Relaxed structures from a DFT study of Pt on Si's site near the interface of pseudomorphic Si0.75Ge0.25 on Si(001)

They can include metastable forms and reference structures, such as a clean host or a free molecule. Learned potentials proposed many of the starting structures, and made any amorphous part.

A periodic cell (Ge60PtSi419, charge -1, net moment 1 μB), relaxed in HSE06:
480
Lattice="12.174 12.174 0 -12.174 12.174 0 0 0 32.9198" pbc="T T T"
Si -0.61 1.855 0.689
Ge -1.83 5.475 0.712
Si 1.831 6.683 0.707
Si -6.705 7.925 0.704
Si 5.47 7.926 0.704
Ge -3.053 9.134 0.711
Ge 9.122 9.134 0.711
Ge 0.632 10.306 0.687
Si -7.905 11.565 0.712
Si 4.274 11.563 0.71
Si -4.259 12.773 0.683
Si 7.916 12.773 0.684
Si -0.608 14.028 0.689
Si -9.136 15.205 0.709
Si 3.04 15.204 0.708
Si -5.494 16.461 0.687
Si 6.68 16.462 0.686
Ge -1.829 17.647 0.713
Si 1.831 18.856 0.706
Ge 0.631 22.481 0.688
Ge 0.014 0.026 2.084
Si -1.204 3.633 2.103
Si 2.407 4.849 2.058
Si -6.067 6.109 2.052
Si 6.109 6.109 2.052
Si -2.423 7.309 2.12
Si 1.233 8.477 2.107
Si -7.319 9.738 2.083
Si 4.859 9.738 2.085
Si -3.703 10.978 2.083
Si 8.472 10.979 2.085
Ge 0.017 12.198 2.083
Si -8.513 13.388 2.078
Si 3.667 13.387 2.073
Ge -4.861 14.617 2.08
Ge 7.312 14.618 2.08
Si -1.2 15.805 2.104
Si 2.409 17.022 2.057
Si -2.419 19.483 2.118
Si 1.233 20.65 2.105
Ge 4.251 5.495 3.436
Si -4.263 6.709 3.436
Ge 4.251 17.669 3.439
Si -4.259 18.884 3.434
Si -3.008 3.029 3.476
Si 0.604 4.274 3.458
Si -0.591 7.892 3.475
Si -9.133 9.133 3.464
Si 3.042 9.135 3.464
Si -5.506 10.351 3.455
Si 6.672 10.353 3.459
Ge -1.866 11.566 3.492
Ge 10.307 11.569 3.495
Si -10.307 12.783 3.465
Si 1.874 12.78 3.459
Si -6.703 13.968 3.459
Si 5.473 13.969 3.46
Si -3.005 15.201 3.475
Si 0.609 16.448 3.458
Si -0.588 20.066 3.474
Si 3.613 7.319 4.839
Si -4.882 8.516 4.785
Si 7.299 8.517 4.786
Si -1.199 9.707 4.826
Si -9.705 10.971 4.82
Si 2.471 10.974 4.821
Si -6.083 12.173 4.835
Si 6.092 12.177 4.838
Si 3.613 19.492 4.842
Si -1.195 21.883 4.824
Ge 1.21 2.432 4.868
Ge -3.641 4.877 4.855
Si 0.005 6.076 4.855
Si -2.447 13.415 4.891
Si 9.721 13.419 4.894
Ge 1.224 14.603 4.861
Ge -7.302 15.797 4.875
Ge 4.873 15.797 4.88
Ge -3.634 17.052 4.85
Si 0.013 18.251 4.855
Si 1.824 6.679 6.221
Ge -6.692 7.881 6.208
Ge 5.484 7.884 6.202
Ge -3.043 9.08 6.197
Ge 0.623 10.367 6.22
Si -7.911 11.611 6.195
Si 4.265 11.618 6.198
Si -4.282 12.81 6.217
Si 7.89 12.816 6.224
Si -1.78 17.636 6.248
Si 1.827 18.856 6.229
Ge -3.033 21.255 6.199
Ge 0.623 22.541 6.224
Si -0.64 1.823 6.273
Si 3.031 3.045 6.283
Si -1.789 5.462 6.253
Si -0.621 13.988 6.258
Si 3.035 15.22 6.29
Si -5.46 16.424 6.26
Si 6.711 16.421 6.271
Si 0.002 0.027 7.646
Si -1.216 3.648 7.64
Si 2.43 4.875 7.619
Si -2.458 7.248 7.612
Si 1.209 8.496 7.577
Ge -7.289 9.786 7.602
Ge 4.886 9.789 7.596
Ge -3.63 10.975 7.616
Ge 8.547 10.979 7.614
Si 0.005 12.198 7.647
Si -8.516 13.391 7.612
Si 3.66 13.395 7.625
Si -4.86 14.607 7.61
Si 7.304 14.607 7.63
Si -1.187 15.813 7.617
Si 2.435 17.051 7.628
Si -6.088 18.223 7.619
Si 6.083 18.222 7.631
Si -2.443 19.422 7.611
Si 1.214 20.674 7.588
Si 0.614 4.264 8.997
Si 4.265 5.441 8.978
Si -4.267 6.644 8.98
Ge -0.628 7.92 8.99
Ge 3.009 9.142 8.993
Si -5.46 10.356 9.007
Si 6.719 10.353 9
Si -1.791 11.571 9.032
Si 10.381 11.576 9.032
Si -10.338 12.807 8.99
Si 1.839 12.797 8.997
Si -6.693 14.02 8.963
Si 5.478 14.017 8.994
Si -3.012 15.182 8.959
Si 9.128 15.201 9.003
Si 0.622 16.437 9.004
Si 4.266 17.614 8.997
Si -4.259 18.82 8.961
Ge -0.615 20.089 9.007
Ge 3.009 21.324 9.011
Si -3.634 16.996 10.291
Si 1.266 2.46 10.358
Si -3.685 4.84 10.361
Si 0.013 6.08 10.363
Ge 3.659 7.267 10.395
Ge -4.855 8.502 10.381
Ge 7.315 8.495 10.37
Si -1.215 9.757 10.419
Si -9.793 10.998 10.385
Si 2.379 10.977 10.38
Ge -6.054 12.205 10.379
Ge 6.115 12.184 10.394
Si -2.438 13.383 10.37
Si 9.738 13.387 10.379
Si 1.258 14.622 10.363
Si -7.296 15.807 10.356
Si 4.868 15.812 10.39
Si 0.033 18.248 10.389
Ge 3.664 19.443 10.415
Si -1.22 21.934 10.42
Ge -1.848 5.507 11.74
Si -5.417 16.388 11.652
Ge -1.853 17.681 11.731
Ge -0.57 1.807 11.752
Si 3.053 3.099 11.752
Si 1.794 6.677 11.759
Si 5.511 7.813 11.786
Si -6.673 7.88 11.804
Si -3.034 9.159 11.787
Si 9.133 9.151 11.782
Si 0.615 10.33 11.783
Ge 4.224 11.531 11.788
Ge -7.952 11.61 11.779
Si -4.221 12.804 11.796
Si 7.956 12.796 11.797
Ge -0.579 13.966 11.752
Si 3.049 15.213 11.768
Si 6.689 16.429 11.76
Si 1.814 18.843 11.799
Si 0.61 22.52 11.776
Si -6.094 18.095 13.05
Si 2.545 4.949 13.123
Si -2.475 7.336 13.147
Si 1.249 8.505 13.13
Si -4.856 14.638 13.119
Si 7.334 14.629 13.133
Si -2.506 19.497 13.147
Si 1.236 20.697 13.128
Ge -1.174 3.677 13.194
Ge 4.871 9.636 13.203
Ge -7.297 9.728 13.187
Si -3.644 10.972 13.156
Si 8.523 10.959 13.161
Si 0.015 12.126 13.168
Si 3.616 13.391 13.153
Si -8.557 13.466 13.155
Ge -1.22 15.832 13.179
Si 2.45 17.029 13.154
Si 6.096 18.238 13.164
Si 0.016 24.314 13.171
Si -3.064 3.085 14.539
Si 0.735 4.308 14.503
Pt 4.313 5.572 14.521
Si -4.272 6.713 14.533
Ge -0.616 7.942 14.518
Si -1.82 11.555 14.523
Si 10.351 11.554 14.519
Si 1.837 12.714 14.529
Si -10.339 12.771 14.521
Ge 5.483 13.995 14.53
Si -3.09 15.251 14.539
Si 0.65 16.421 14.526
Si 4.263 17.651 14.531
Si -4.336 18.827 14.488
Ge -0.633 20.112 14.505
Si 3.028 8.99 14.598
Si 6.722 10.33 14.555
Si -5.451 10.393 14.559
Ge -6.72 14.126 14.552
Si 3.015 21.287 14.556
Ge 1.257 2.456 15.916
Si -3.666 4.895 15.911
Ge 0.027 6.073 15.944
Si -4.867 8.544 15.903
Si 7.269 8.474 15.893
Si -1.229 9.771 15.928
Si 2.443 10.889 15.902
Si -9.748 10.955 15.899
Si 6.083 12.134 15.923
Si -6.108 12.211 15.914
Ge -2.463 13.398 15.91
Ge 9.723 13.401 15.912
Ge 1.232 14.573 15.92
Si 4.87 15.85 15.922
Si -3.676 17.065 15.908
Ge 0.017 18.242 15.93
Si 3.656 19.472 15.906
Si -1.245 21.937 15.924
Si 3.577 7.165 16.04
Si -7.298 16.022 15.964
Si -0.601 1.846 17.305
Si 3.098 3.097 17.311
Si -1.851 5.468 17.294
Si -6.693 7.928 17.264
Si 5.442 7.896 17.287
Si -3.048 9.135 17.282
Si 9.097 9.108 17.261
Si 0.603 10.358 17.285
Si 4.249 11.54 17.275
Si -7.927 11.577 17.268
Si -4.304 12.779 17.307
Si 7.878 12.765 17.301
Si -0.623 14.004 17.317
Si 3.075 15.222 17.302
Si 6.693 16.449 17.279
Si -5.457 16.454 17.323
Si -1.858 17.64 17.289
Si 1.862 18.878 17.307
Si 0.598 22.535 17.27
Si 1.787 6.731 17.418
Si -0.001 0.007 18.646
Si -6.091 6.101 18.639
Si -2.441 7.309 18.646
Si -7.311 9.751 18.632
Si 8.506 10.936 18.642
Si -8.516 13.406 18.643
Si 3.658 13.378 18.641
Si 7.293 14.612 18.642
Si -2.442 19.479 18.642
Si 1.219 20.711 18.639
Si -1.23 3.656 18.664
Si 2.422 4.873 18.7
Si 6.092 6.103 18.669
Si 1.173 8.565 18.71
Si 4.865 9.731 18.652
Si -3.666 10.954 18.651
Si -0.005 12.175 18.655
Si -4.867 14.613 18.669
Si -1.232 15.832 18.66
Si 2.442 17.043 18.659
Si 0.592 4.261 20.035
Si 4.264 5.486 20.03
Si -4.268 6.703 20.006
Si -0.645 7.929 20.043
Si -9.132 9.143 20.003
Si 3.038 9.144 20.024
Si -5.49 10.348 20.009
Si 6.686 10.347 20.016
Si -1.837 11.565 20.012
Si 10.339 11.559 19.995
Si -10.346 12.792 20.004
Si 1.826 12.786 20.007
Si -6.697 14.003 20.018
Si 5.475 13.998 20.009
Si -3.044 15.214 20.029
Si 9.117 15.213 20.011
Si 0.605 16.441 20.008
Si 4.265 17.659 20.012
Si -4.259 18.881 20.023
Si -0.61 20.09 19.996
Si 1.208 2.431 21.379
Si -3.661 4.872 21.366
Si -0.012 6.095 21.383
Si 3.647 7.313 21.38
Si -4.88 8.525 21.372
Si 7.302 8.529 21.381
Si -1.245 9.751 21.393
Si -9.74 10.966 21.366
Si 2.433 10.968 21.38
Si -6.089 12.176 21.373
Si 6.087 12.177 21.374
Si -2.434 13.388 21.38
Si 9.73 13.384 21.365
Si 1.215 14.613 21.366
Si -7.307 15.828 21.38
Si 4.868 15.828 21.368
Si -3.655 17.048 21.376
Si -0.003 18.268 21.365
Si 3.648 19.487 21.365
Si -1.22 21.914 21.362
Si -0.619 1.82 22.731
Si 3.037 3.046 22.733
Si -1.838 5.48 22.734
Si 1.82 6.702 22.736
Si -6.703 7.916 22.731
Si 5.475 7.919 22.737
Si -3.065 9.138 22.747
Si 9.131 9.136 22.733
Si 0.601 10.354 22.733
Si -7.916 11.57 22.731
Si 4.26 11.574 22.736
Si -4.264 12.781 22.735
Si 7.911 12.782 22.734
Si -0.607 14 22.733
Si 3.04 15.223 22.727
Si -5.48 16.436 22.737
Si 6.692 16.436 22.73
Si -1.826 17.655 22.73
Si 1.823 18.876 22.726
Si 0.605 22.525 22.724
Si -1.225 3.651 24.089
Si 2.429 4.873 24.091
Si 6.084 6.09 24.093
Si -2.444 7.306 24.094
Si 1.211 8.528 24.094
Si -7.309 9.743 24.09
Si 4.867 9.745 24.093
Si -3.664 10.962 24.105
Si 8.522 10.959 24.095
Si -0.002 12.177 24.097
Si 12.168 12.172 24.091
Si -8.526 13.395 24.091
Si 3.65 13.4 24.091
Si -4.871 14.609 24.093
Si 7.304 14.61 24.09
Si -1.218 15.828 24.09
Si 2.431 17.049 24.086
Si 6.082 18.263 24.089
Si -2.436 19.481 24.09
Si 1.213 20.701 24.087
Si 0.602 4.263 25.449
Si 4.257 5.48 25.45
Si -9.136 9.135 25.448
Si 3.04 9.136 25.45
Si -10.353 12.786 25.449
Si 5.477 14.003 25.449
Si 0.608 16.439 25.45
Si 4.257 17.654 25.447
Si -4.261 18.87 25.45
Si -0.611 20.089 25.45
Si -4.267 6.695 25.453
Si -0.616 7.916 25.452
Si 6.694 10.349 25.453
Si -5.489 10.351 25.458
Si -1.83 11.569 25.456
Si 10.346 11.567 25.456
Si 1.825 12.788 25.453
Si -6.699 14.001 25.45
Si -3.044 15.217 25.451
Si 9.127 15.217 25.453
Si 1.214 2.439 26.81
Si -3.658 4.868 26.811
Si -0.006 6.089 26.811
Si 3.649 7.308 26.805
Si -4.873 8.522 26.811
Si 7.305 8.521 26.809
Si -1.22 9.742 26.813
Si -9.742 10.961 26.808
Si 2.434 10.962 26.81
Si -6.096 12.177 26.815
Si 6.084 12.176 26.81
Si -2.436 13.395 26.816
Si 9.738 13.394 26.815
Si 1.217 14.614 26.812
Si -7.307 15.827 26.808
Si 4.867 15.828 26.807
Si -3.656 17.041 26.81
Si -0.003 18.263 26.811
Si 3.648 19.481 26.804
Si -1.219 21.914 26.812
Si -0.609 1.831 28.174
Si 3.043 3.047 28.169
Si -1.832 5.476 28.17
Si 1.825 6.699 28.166
Si -6.699 7.911 28.164
Si 5.477 7.91 28.163
Si -3.047 9.134 28.172
Si 9.129 9.132 28.171
Si 0.61 10.351 28.168
Si -7.92 11.569 28.174
Si 4.259 11.568 28.172
Si -4.267 12.784 28.171
Si 7.908 12.783 28.171
Si -0.608 14.005 28.174
Si 3.045 15.221 28.169
Si -5.483 16.432 28.17
Si 6.69 16.432 28.171
Si -1.83 17.649 28.169
Si 1.826 18.873 28.167
Si 0.609 22.524 28.169
Si 0.004 0.003 29.527
Si -1.219 3.655 29.538
Si 2.435 4.875 29.526
Si 6.078 6.084 29.526
Si -2.442 7.302 29.525
Si 1.221 8.526 29.527
Si -7.304 9.736 29.521
Si 4.873 9.735 29.521
Si -3.655 10.961 29.532
Si 8.521 10.96 29.531
Si 0.005 12.177 29.528
Si -8.525 13.397 29.534
Si 3.652 13.396 29.532
Si -4.877 14.607 29.533
Si 7.297 14.606 29.532
Si -1.218 15.828 29.538
Si 2.437 17.048 29.526
Si 6.077 18.259 29.526
Si -2.441 19.474 29.525
Si 1.221 20.699 29.528
Si 0.616 4.266 30.89
Si 4.255 5.48 30.897
Si -4.273 6.697 30.881
Si -0.611 7.908 30.875
Si -9.121 9.125 30.887
Si 3.055 9.124 30.886
Si -5.485 10.35 30.886
Si 6.692 10.348 30.886
Si -1.823 11.574 30.884
Si 10.351 11.574 30.884
Si -10.348 12.785 30.893
Si 1.829 12.783 30.892
Si -6.702 14.002 30.901
Si 5.474 14.001 30.901
Si -3.05 15.213 30.891
Si 9.123 15.214 30.891
Si 0.617 16.439 30.889
Si 4.255 17.654 30.897
Si -4.272 18.869 30.881
Si -0.61 20.081 30.875
Si -3.68 4.867 32.235
Si 0.02 6.099 32.243
Si -4.901 8.515 32.239
Si 7.275 8.514 32.239
Si -1.22 9.735 32.216
Si -9.699 10.961 32.236
Si 2.477 10.96 32.236
Si -3.679 17.04 32.236
Si 0.021 18.271 32.242
Si -1.22 21.909 32.216
Si 1.22 2.439 32.252
Si 3.65 7.304 32.265
Si -6.089 12.171 32.256
Si 6.088 12.17 32.254
Si -2.431 13.392 32.257
Si 9.743 13.393 32.256
Si 1.222 14.612 32.251
Si -7.318 15.828 32.262
Si 4.857 15.828 32.261
Si 3.65 19.478 32.264

A periodic cell (Ge60PtSi419, charge -2), relaxed in HSE06:
480
Lattice="12.174 12.174 0 -12.174 12.174 0 0 0 32.9198" pbc="T T T"
Si -0.611 1.856 0.691
Ge -1.832 5.475 0.714
Si 1.829 6.683 0.708
Si -6.707 7.927 0.703
Si 5.469 7.926 0.705
Ge -3.055 9.135 0.712
Ge 9.121 9.134 0.712
Ge 0.63 10.307 0.688
Si -7.908 11.568 0.71
Si 4.273 11.563 0.71
Si -4.26 12.774 0.684
Si 7.915 12.773 0.684
Si -0.609 14.029 0.69
Si -9.138 15.206 0.71
Si 3.039 15.205 0.708
Si -5.495 16.462 0.688
Si 6.678 16.462 0.687
Ge -1.83 17.648 0.714
Si 1.83 18.857 0.707
Ge 0.629 22.482 0.689
Ge 0.012 0.026 2.086
Si -1.206 3.632 2.106
Si 2.405 4.85 2.06
Si -6.07 6.11 2.052
Si 6.106 6.11 2.054
Si -2.425 7.309 2.121
Si 1.23 8.478 2.108
Si -7.324 9.74 2.08
Si 4.857 9.738 2.086
Si -3.706 10.98 2.084
Si 8.47 10.979 2.086
Ge 0.014 12.2 2.084
Si -8.516 13.39 2.079
Si 3.665 13.387 2.073
Ge -4.863 14.618 2.082
Ge 7.31 14.618 2.08
Si -1.202 15.806 2.106
Si 2.407 17.023 2.058
Si -2.422 19.483 2.12
Si 1.231 20.651 2.106
Ge 4.248 5.497 3.439
Si -4.267 6.71 3.436
Ge 4.248 17.67 3.44
Si -4.262 18.885 3.437
Si -3.012 3.028 3.478
Si 0.601 4.275 3.461
Si -0.594 7.893 3.477
Si -9.136 9.136 3.465
Si 3.04 9.135 3.466
Si -5.513 10.357 3.452
Si 6.67 10.353 3.461
Ge -1.869 11.569 3.494
Ge 10.304 11.568 3.497
Si -10.31 12.785 3.467
Si 1.873 12.781 3.459
Si -6.706 13.971 3.461
Si 5.471 13.969 3.461
Si -3.008 15.204 3.478
Si 0.606 16.45 3.461
Si -0.591 20.067 3.476
Si 3.61 7.32 4.843
Si -4.893 8.521 4.778
Si 7.295 8.517 4.79
Si -1.203 9.709 4.827
Si -9.708 10.974 4.824
Si 2.469 10.975 4.822
Si -6.088 12.176 4.837
Si 6.089 12.177 4.84
Si 3.608 19.495 4.842
Si -1.199 21.883 4.828
Ge 1.207 2.434 4.872
Ge -3.645 4.877 4.855
Si 0.002 6.077 4.857
Si -2.452 13.418 4.894
Si 9.716 13.416 4.897
Ge 1.222 14.603 4.861
Ge -7.305 15.799 4.88
Ge 4.87 15.798 4.88
Ge -3.639 17.053 4.855
Si 0.008 18.253 4.858
Si 1.821 6.68 6.225
Ge -6.698 7.885 6.209
Ge 5.481 7.885 6.208
Ge -3.058 9.089 6.187
Ge 0.622 10.367 6.221
Si -7.915 11.617 6.2
Si 4.263 11.617 6.201
Si -4.289 12.817 6.22
Si 7.885 12.812 6.229
Si 1.823 18.86 6.232
Ge -3.036 21.255 6.203
Ge 0.619 22.544 6.227
Si -0.646 1.823 6.273
Si 3.027 3.049 6.289
Si -1.795 5.464 6.253
Si -0.624 13.99 6.259
Si 3.032 15.221 6.291
Si -5.465 16.428 6.266
Si 6.707 16.421 6.272
Si -1.785 17.638 6.254
Si -0.001 0.029 7.65
Si -1.221 3.647 7.639
Si 2.427 4.877 7.626
Si -2.479 7.257 7.596
Si 1.207 8.497 7.581
Ge -7.293 9.79 7.604
Ge 4.881 9.789 7.603
Ge -3.637 10.98 7.616
Ge 8.538 10.973 7.624
Si 0.003 12.199 7.647
Si -8.518 13.396 7.621
Si 3.656 13.396 7.626
Si -4.868 14.613 7.618
Si 7.3 14.606 7.632
Si -1.191 15.813 7.619
Si 2.431 17.052 7.628
Si -6.094 18.225 7.628
Si 6.076 18.223 7.629
Si -2.45 19.423 7.619
Si 1.211 20.678 7.593
Si 0.605 4.265 8.997
Si 4.26 5.443 8.99
Si -4.276 6.647 8.977
Ge -0.655 7.933 8.966
Ge 3.008 9.135 9.004
Si 6.712 10.339 9.014
Si -5.465 10.363 9.01
Si -1.797 11.576 9.029
Si 10.377 11.576 9.034
Si -10.344 12.816 8.995
Si 1.836 12.798 8.998
Si -6.7 14.035 8.978
Si 5.474 14.014 8.996
Si -3.016 15.187 8.962
Si 9.123 15.2 9.005
Si 0.619 16.439 9.005
Si 4.261 17.616 8.997
Si -4.265 18.822 8.973
Ge -0.618 20.091 9.011
Ge 3.006 21.332 9.017
Si -0.029 6.095 10.329
Si -3.639 16.996 10.299
Si 1.271 2.469 10.369
Si -3.697 4.841 10.36
Ge 3.647 7.261 10.416
Ge -4.859 8.506 10.381
Ge 7.289 8.48 10.4
Si -1.223 9.762 10.413
Si -9.793 11.009 10.391
Si 2.375 10.977 10.381
Ge -6.056 12.212 10.384
Ge 6.108 12.18 10.397
Si -2.441 13.387 10.369
Si 9.735 13.387 10.382
Si 1.255 14.623 10.363
Si -7.301 15.819 10.382
Si 4.862 15.812 10.389
Si 0.032 18.249 10.391
Ge 3.663 19.446 10.416
Si -1.225 21.936 10.426
Ge -1.861 5.503 11.736
Si 1.728 6.698 11.718
Si -5.415 16.4 11.675
Ge -1.854 17.686 11.733
Ge -0.575 1.811 11.751
Si 3.035 3.148 11.778
Si 5.5 7.76 11.835
Si -6.676 7.888 11.806
Si 9.128 9.148 11.786
Si -3.036 9.158 11.785
Si 0.603 10.339 11.779
Ge 4.221 11.519 11.794
Ge -7.956 11.637 11.791
Si -4.218 12.804 11.798
Si 7.95 12.793 11.798
Ge -0.584 13.973 11.752
Si 3.046 15.211 11.768
Si 6.68 16.429 11.759
Si 1.814 18.846 11.8
Si 0.609 22.525 11.779
Si 2.484 5.033 13.104
Si -2.478 7.334 13.144
Si 1.236 8.516 13.12
Si -4.851 14.634 13.121
Si 7.32 14.624 13.132
Si -6.101 18.05 13.135
Si 1.244 20.703 13.13
Ge -1.195 3.673 13.197
Ge 4.859 9.619 13.209
Ge -7.294 9.742 13.187
Si -3.642 10.97 13.156
Si 8.519 10.957 13.165
Si 0.009 12.133 13.166
Si 3.609 13.385 13.152
Si -8.549 13.504 13.167
Ge -1.221 15.838 13.181
Si 2.451 17.03 13.153
Si 6.092 18.241 13.162
Si -2.494 19.501 13.156
Si 0.019 24.321 13.174
Si -3.08 3.078 14.535
Si 0.713 4.324 14.478
Pt 4.262 5.482 14.516
Si -4.272 6.706 14.532
Ge -0.621 7.943 14.515
Si -1.821 11.556 14.525
Si 10.353 11.555 14.517
Si 1.828 12.723 14.53
Si -10.332 12.786 14.521
Ge 5.474 13.988 14.529
Si -3.086 15.251 14.542
Si 0.65 16.428 14.527
Si 4.263 17.651 14.531
Si -4.316 18.817 14.489
Ge -0.622 20.119 14.506
Si 3.005 8.997 14.602
Si 6.717 10.318 14.555
Si -5.442 10.382 14.562
Ge -6.696 14.12 14.575
Si 3.021 21.295 14.556
Ge 1.282 2.487 15.904
Si -3.669 4.888 15.91
Ge 0.021 6.073 15.941
Si -4.861 8.535 15.903
Si 7.266 8.458 15.891
Si -1.228 9.771 15.927
Si 2.437 10.899 15.894
Si -9.744 10.965 15.898
Si 6.085 12.128 15.921
Si -6.098 12.195 15.914
Ge -2.461 13.397 15.913
Ge 9.732 13.403 15.911
Ge 1.229 14.58 15.919
Si 4.869 15.848 15.921
Si -3.657 17.062 15.921
Ge 0.027 18.25 15.932
Si 3.662 19.477 15.905
Si -1.244 21.94 15.925
Si 3.551 7.132 15.962
Si -7.19 16.037 15.974
Si 5.41 7.862 17.246
Si -0.58 1.857 17.291
Si -1.853 5.467 17.291
Si -6.689 7.927 17.265
Si -3.044 9.131 17.282
Si 9.094 9.104 17.256
Si 0.605 10.359 17.284
Si 4.249 11.532 17.271
Si -7.921 11.577 17.27
Si -4.297 12.769 17.313
Si 7.884 12.762 17.296
Si -0.621 14.003 17.32
Si 3.075 15.22 17.302
Si -9.021 15.292 17.28
Si 6.692 16.446 17.278
Si -1.842 17.639 17.293
Si 1.871 18.88 17.308
Si 0.601 22.539 17.268
Si 1.796 6.739 17.393
Si -5.402 16.418 17.366
Si 0.006 0.015 18.639
Si -6.089 6.1 18.639
Si -2.439 7.305 18.646
Si 4.868 9.706 18.628
Si -7.308 9.751 18.632
Si 8.508 10.932 18.639
Si -8.51 13.42 18.629
Si 3.662 13.372 18.637
Si 7.296 14.609 18.639
Si -2.438 19.478 18.64
Si 1.223 20.714 18.638
Si -1.223 3.656 18.658
Si 2.435 4.877 18.674
Si 1.176 8.56 18.701
Si -3.659 10.947 18.653
Si -0.003 12.173 18.655
Si -4.832 14.59 18.702
Si -1.222 15.83 18.666
Si 2.448 17.042 18.659
Si -6.077 18.269 18.653
Si 0.608 4.262 20.018
Si 4.27 5.484 20.018
Si -4.266 6.702 20.006
Si -0.639 7.927 20.039
Si -9.128 9.143 20.003
Si 3.042 9.139 20.014
Si -5.486 10.346 20.01
Si 6.682 10.338 20.003
Si -1.831 11.561 20.015
Si 10.345 11.562 19.988
Si -10.335 12.795 19.995
Si 1.831 12.783 20.006
Si -6.692 13.998 20.017
Si 5.478 13.995 20.006
Si 9.123 15.212 20.006
Si 0.613 16.439 20.011
Si 4.27 17.658 20.013
Si -4.262 18.88 20.014
Si -0.606 20.091 19.994
Si -3.019 15.202 20.052
Si 1.213 2.433 21.369
Si -3.656 4.87 21.362
Si -0.003 6.091 21.374
Si 3.652 7.309 21.372
Si -4.877 8.523 21.372
Si 7.306 8.527 21.375
Si -1.24 9.745 21.393
Si -9.736 10.969 21.363
Si 2.439 10.961 21.374
Si -6.087 12.174 21.374
Si 6.089 12.169 21.366
Si -2.417 13.379 21.396
Si 9.734 13.383 21.36
Si 1.222 14.609 21.368
Si -7.303 15.828 21.373
Si 4.873 15.825 21.367
Si -3.652 17.048 21.373
Si 0.001 18.268 21.364
Si 3.65 19.486 21.365
Si -1.216 21.916 21.358
Si -0.614 1.821 22.724
Si 3.041 3.045 22.728
Si -1.83 5.478 22.728
Si 1.826 6.7 22.73
Si -6.701 7.915 22.731
Si 5.478 7.917 22.732
Si -3.062 9.137 22.747
Si 9.134 9.137 22.727
Si 0.607 10.35 22.731
Si -7.913 11.568 22.732
Si 4.263 11.571 22.732
Si -4.26 12.779 22.737
Si 7.913 12.779 22.727
Si -0.593 13.994 22.744
Si 3.046 15.221 22.727
Si -5.477 16.435 22.733
Si 6.698 16.434 22.728
Si -1.824 17.655 22.728
Si 1.825 18.875 22.726
Si 0.61 22.526 22.72
Si -1.221 3.65 24.085
Si 2.432 4.871 24.087
Si 6.086 6.089 24.09
Si -2.44 7.303 24.091
Si 1.216 8.524 24.091
Si -7.308 9.741 24.091
Si 4.871 9.743 24.09
Si -3.661 10.96 24.106
Si 8.524 10.958 24.092
Si 0.008 12.171 24.102
Si 12.171 12.173 24.087
Si -8.524 13.395 24.088
Si 3.654 13.396 24.09
Si -4.868 14.609 24.091
Si 7.307 14.607 24.087
Si -1.214 15.828 24.089
Si 2.434 17.047 24.085
Si 6.085 18.26 24.087
Si -2.433 19.481 24.087
Si 1.215 20.701 24.085
Si 0.606 4.262 25.446
Si 4.259 5.479 25.447
Si -0.612 7.914 25.449
Si -9.134 9.134 25.448
Si 3.043 9.134 25.448
Si 6.696 10.348 25.45
Si -10.351 12.786 25.447
Si -6.697 14.001 25.448
Si 5.481 14.001 25.448
Si -3.041 15.216 25.449
Si 9.13 15.215 25.449
Si 0.61 16.438 25.449
Si 4.259 17.653 25.447
Si -4.259 18.87 25.447
Si -0.609 20.09 25.448
Si -4.263 6.694 25.45
Si -5.487 10.349 25.459
Si -1.826 11.567 25.456
Si 10.349 11.567 25.453
Si 1.832 12.785 25.456
Si 1.216 2.439 26.808
Si -3.656 4.866 26.809
Si -0.004 6.087 26.809
Si 3.651 7.306 26.804
Si -4.87 8.52 26.81
Si 7.307 8.521 26.807
Si -1.218 9.739 26.812
Si -9.741 10.961 26.807
Si 2.439 10.958 26.812
Si -6.095 12.177 26.814
Si 6.086 12.174 26.809
Si -2.434 13.394 26.815
Si 9.739 13.393 26.813
Si 1.219 14.613 26.811
Si -7.306 15.827 26.806
Si 4.869 15.826 26.806
Si -3.654 17.041 26.808
Si -0.001 18.263 26.81
Si 3.65 19.48 26.804
Si -1.217 21.914 26.81
Si -0.608 1.832 28.172
Si 3.044 3.047 28.167
Si -1.83 5.475 28.168
Si 1.826 6.699 28.165
Si -6.698 7.91 28.163
Si 5.479 7.909 28.162
Si -3.045 9.133 28.171
Si 9.13 9.132 28.17
Si 0.611 10.349 28.168
Si -7.92 11.569 28.173
Si 4.262 11.566 28.173
Si -4.266 12.784 28.17
Si 7.91 12.783 28.169
Si -0.606 14.005 28.174
Si 3.046 15.22 28.169
Si -5.482 16.432 28.168
Si 6.691 16.432 28.17
Si -1.829 17.649 28.168
Si 1.827 18.873 28.167
Si 0.61 22.524 28.168
Si 0.004 0.003 29.526
Si -1.219 3.655 29.537
Si 2.436 4.874 29.526
Si 6.078 6.083 29.526
Si -2.442 7.301 29.524
Si 1.221 8.524 29.527
Si -7.304 9.736 29.521
Si 4.874 9.733 29.521
Si -3.654 10.96 29.531
Si 8.521 10.959 29.53
Si 0.005 12.176 29.527
Si -8.525 13.398 29.533
Si 3.653 13.395 29.532
Si -4.876 14.607 29.532
Si 7.298 14.606 29.532
Si -1.218 15.828 29.537
Si 2.437 17.048 29.526
Si 6.077 18.258 29.526
Si -2.44 19.474 29.524
Si 1.221 20.7 29.527
Si 0.615 4.266 30.89
Si 4.255 5.48 30.896
Si -4.273 6.697 30.881
Si -0.611 7.908 30.875
Si -9.121 9.126 30.887
Si 3.055 9.124 30.887
Si 6.693 10.347 30.886
Si -5.485 10.35 30.886
Si -1.823 11.574 30.884
Si 10.351 11.574 30.883
Si -10.349 12.786 30.892
Si 1.829 12.783 30.892
Si -6.702 14.003 30.9
Si 5.474 14.001 30.901
Si -3.05 15.214 30.891
Si 9.123 15.214 30.891
Si 0.617 16.439 30.89
Si 4.255 17.654 30.896
Si -4.272 18.869 30.881
Si -0.61 20.082 30.875
Si -3.681 4.867 32.235
Si 0.019 6.098 32.244
Si -4.902 8.515 32.239
Si 7.274 8.514 32.24
Si -1.221 9.735 32.217
Si -9.702 10.962 32.235
Si 2.476 10.959 32.237
Si -3.68 17.04 32.236
Si 0.02 18.272 32.243
Si -1.221 21.909 32.217
Si 1.218 2.44 32.253
Si 3.649 7.304 32.265
Si -6.09 12.172 32.256
Si 6.088 12.169 32.254
Si -2.431 13.393 32.257
Si 9.742 13.393 32.257
Si 1.221 14.612 32.252
Si -7.319 15.828 32.263
Si 4.856 15.828 32.261
Si 3.649 19.478 32.264
